[RPBE at r2SCAN's lattice] 4H-SiC (space group P63mc), F–Sc complex (FC–ScSi), 4H host, C1-symmetric defect of net charge -1: F-Si bond distance at the defect site = 1.638 angstrom